DFT results

Formula & Case & Theory & Remark & Quadrupole coupling C_Q of ⁶⁷Zn [MHz] & Field-gradient asymmetry η \\
\hline
amorphous InGaZnO4 & Zn atom (bonded to 3 O; 3.54 Å from the defect) at an O vacancy (charge 0; the missing O was bonded to 2 Ga and 1 Zn; nearest metals Ga at 1.3 Å, Zn at 1.9 Å, Ga at 2.5 Å, Ga at 3.1 Å and Zn at 3.4 Å) & DFT-r2SCAN & such values missed their lab check; a learned potential made the glass & 52.3 & 0.23 \\